Computed values

Within r2SCAN-D4//ωB97X-D3(BJ), the gas-phase dissociative electron attachment e⁻ + MgCl(OiPr) → Mg(OiPr) + Cl⁻ (remark: not checked against measurements) is found to have a thermochemical reaction threshold ΔE(0 K) of 1.14 eV.

the gas-phase dissociative electron attachment e⁻ + GaH3(SMe2) → GaH2(SMe2)⁻ (as loosely held pieces) + H was studied in PBE0-D3(BJ)//ωB97X-D3(BJ) (remark: not checked against measurements), where its thermochemical reaction threshold ΔE(0 K) equals 2.62 eV.

the gas-phase dissociative electron attachment e⁻ + SbH2(SMe) → SbH2⁻ + SMe was studied in B2GP-PLYP-D3(BJ)//ωB97X-D3(BJ) (remark: not checked against measurements), where its thermochemical reaction threshold ΔE(0 K) equals 1.10 eV.

Within PBE0-D3(BJ)//ωB97X-D3(BJ), the gas-phase dissociative electron attachment e⁻ + SnH(OMe) → Sn(OMe) + H⁻ (remark: not checked against measurements) is found to have a thermochemical reaction threshold ΔE(0 K) of 1.99 eV.

electron-induced heterolytic cleavage of gas-phase AlH into the Al cation and the H anion was studied in CCSD(T)//ωB97X-D3(BJ) (remark: not checked against measurements), where its thermochemical reaction threshold ΔE(0 K) equals 8.30 eV.

the gas-phase dissociative ionization e⁻ + ZrF(OH)3 → Zr(OH)3⁺ + F + 2 e⁻ was studied in r2SCAN-D4//ωB97X-D3(BJ) (remark: not checked against measurements), where its thermochemical reaction threshold ΔE(0 K) equals 12.99 eV.

ion-pair production in the gas phase (e + Te(SiH3)Cl → Te(SiH3)⁺ + Cl⁻ + e) was studied in B2GP-PLYP-D3(BJ)//ωB97X-D3(BJ) (remark: not checked against measurements), where its thermochemical reaction threshold ΔE(0 K) equals 7.40 eV.

the gas-phase dissociative ionization e⁻ + Si(NMe2)3(OEt) → Si(NMe2)2(OEt) + NMe2⁺ + 2 e⁻ was studied in ωB97M-V//ωB97X-D3(BJ) (remark: not checked against measurements; a ground state's spin is unsure; the ion is taken intact, though it has a lower isomer), where its thermochemical reaction threshold ΔE(0 K) equals 13.20 eV.

Within CCSD(T)//ωB97X-D3(BJ), the gas-phase dissociative electron attachment e⁻ + BH2(OMe) → BH2 + OCH3⁻ (remark: not checked against measurements) is found to have a thermochemical reaction threshold ΔE(0 K) of 4.49 eV.

Within PBE0-D3(BJ)//ωB97X-D3(BJ), the gas-phase dissociative ionization e⁻ + SiF2(SMe) → SiF(SMe) + F⁺ + 2 e⁻ (remark: not checked against measurements) is found to have a thermochemical reaction threshold ΔE(0 K) of 22.05 eV.

the gas-phase ion-pair formation e⁻ + NHiPr → NiPr⁺ (rearranged) + H⁻ + e⁻ (parent molecule: isopropylaminyl radical) was studied in CCSD(T)//ωB97X-D3(BJ) (remark: not checked against measurements), where its thermochemical reaction threshold ΔE(0 K) equals 9.41 eV.

Within r2SCAN-D4//ωB97X-D3(BJ), the process e⁻ + LaH2(OH) → LaH2 + OH⁻ (dissociative attachment, gas phase) (remark: not checked against measurements) is found to have a thermochemical reaction threshold ΔE(0 K) of 3.65 eV.

the gas-phase dissociative ionization e⁻ + GaF3(py) → GaF2(py) + F⁺ + 2 e⁻ (py: pyridine) was studied in B2GP-PLYP-D3(BJ)//ωB97X-D3(BJ) (remark: not checked against measurements), where its thermochemical reaction threshold ΔE(0 K) equals 23.07 eV.

Within B2GP-PLYP-D3(BJ)//ωB97X-D3(BJ), the gas-phase ion-pair formation e⁻ + TaEt → Ta⁺ + C2H5⁻ + e⁻ (remark: not checked against measurements; an atom's spin-orbit lowering may be too small) is found to have a thermochemical reaction threshold ΔE(0 K) of 10.28 eV.

the gas-phase ion-pair formation e⁻ + BCl(OEt) → B(OEt)⁺ + Cl⁻ + e⁻ was studied in B2GP-PLYP-D3(BJ)//ωB97X-D3(BJ) (remark: not checked against measurements), where its thermochemical reaction threshold ΔE(0 K) equals 8.27 eV.

Within r2SCAN-D4//ωB97X-D3(BJ), the gas-phase dissociative electron attachment e⁻ + Mo(CO)2(PMe3) → Mo(CO)2⁻ + PMe3 (remark: not checked against measurements) is found to have a thermochemical reaction threshold ΔE(0 K) of 1.11 eV.

Within B2GP-PLYP-D3(BJ)//ωB97X-D3(BJ), the gas-phase dissociative electron attachment e⁻ + NiF(acac) → Ni(acac) + F⁻ (acac: acetylacetonato) (remark: not checked against measurements) is found to have a thermochemical reaction threshold ΔE(0 K) of 0.82 eV.

Within ωB97M-V//ωB97X-D3(BJ), the gas-phase ion-pair formation e⁻ + NEt2 → CH3CHNCH2CH3⁺ + H⁻ + e⁻ (parent molecule: diethylaminyl radical) (remark: not checked against measurements) is found to have a thermochemical reaction threshold ΔE(0 K) of 9.05 eV.

Within CCSD(T)//ωB97X-D3(BJ), the gas-phase dissociative electron attachment e⁻ + ZrCl3(SMe) → ZrCl2(SMe) + Cl⁻ (remark: not checked against measurements) is found to have a thermochemical reaction threshold ΔE(0 K) of 1.47 eV.

Within r2SCAN-D4//ωB97X-D3(BJ), the gas-phase dissociative electron attachment e⁻ + GeHMe3 → GeHMe2⁻ + CH3 (remark: not checked against measurements) is found to have a thermochemical reaction threshold ΔE(0 K) of 1.94 eV.

the gas-phase dissociative electron attachment e⁻ + FeH2(CO)4 → FeH(CO)4⁻ + H was studied in r2SCAN-D4//ωB97X-D3(BJ) (remark: not checked against measurements; the double hybrid and the other functionals disagree), where its thermochemical reaction threshold ΔE(0 K) equals -0.05 eV.

the gas-phase ion-pair formation e⁻ + CuCl(CNMe) → Cu(CNMe)⁺ + Cl⁻ + e⁻ (CNMe: methyl isocyanide) was studied in B2GP-PLYP-D3(BJ)//ωB97X-D3(BJ) (remark: not checked against measurements), where its thermochemical reaction threshold ΔE(0 K) equals 7.21 eV.

the electron-attachment-induced fragmentation of vapor-phase CH2BrI into CHBrI⁻ and neutral H was studied in PBE0-D3(BJ)//ωB97X-D3(BJ) (remark: not checked against measurements), where its thermochemical reaction threshold ΔE(0 K) equals 2.28 eV.

the gas-phase dissociative electron attachment e⁻ + AlMe2(nBu) → AlMe(nBu) + CH3⁻ was studied in CCSD(T)//ωB97X-D3(BJ) (remark: not checked against measurements), where its thermochemical reaction threshold ΔE(0 K) equals 3.50 eV.